{"compound": "Bi2STe2", "space_group": "R-3m, No. 166", "system": "2D slab, 2 layers thick", "method": "PBE+D3(BJ)", "conduction band minimum below the vacuum level [eV]": 4.52}
{"compound": "AlGaInP3", "space_group": "Cm, No. 8", "method": "SevenNet-0+D3(BJ) (machine-learned potential)", "remark": "without LO-TO splitting", "top zone-centre optical mode [cm⁻¹]": 405}
{"compound": "chalcopyrite CuInSe2", "space_group": "I-42d", "system": "(110) surface, 8.3 Å film", "method": "PBEsol+D3(BJ)", "theoretical E_g [eV]": 0.57, "experimental value": "bulk CuInSe2 (chalcopyrite, I-42d): band gap 1.0 eV (298 K)"}
{"compound": "Al4AsGaP4", "space_group": "Cm, No. 8", "system": "(010) slab, 3.9 Å thick", "method": "HSE06@PBE", "ionization potential [eV]": 6.32}